Calculations on HfO6Sr2Zr in #12 with MS2 (remark: doubtful: it includes the strain energy of another functional's geometry) yield a formation energy referenced to the Imma phases of SrHfO3 and SrZrO3 of 0.105 meV per atom.